Computed values

Crystal, Symmetry, Case, Functional, Remark, Result
TaGa3, I4/mmm, r2SCAN structure, DFT (PBEsol), -, "a-axis ρ₀λ figure of merit in the constant-mean-free-path approximation 38.0 ×10⁻¹⁶ Ω m²; (ρ₀λ)_c, constant mean free path 30.1 ×10⁻¹⁶ Ω m²; resistivity scaling figure of merit ρλ (constant-λ approximation, from orientation-averaged σ) 34.9 ×10⁻¹⁶ Ω m²"
reaction 3 IrCl(CO)3(g) + 13/2 SiH4(g) → Ir3Si5(s) + 3/2 SiCl2(g) + 9 CO(g) + 13 H2(g), -, -, RPBE//rev-vdW-DF2, "this method missed its lab check, putting depositions too far uphill", "reaction energy from total electronic energies 1.16 eV; free energy change of the reaction at 200 °C, 1 bar of each gas -7.69 eV; free energy change of the reaction at 300 °C, 1 bar of each gas -9.34 eV; free energy change of the reaction at 400 °C, 1 bar of each gas -11.01 eV"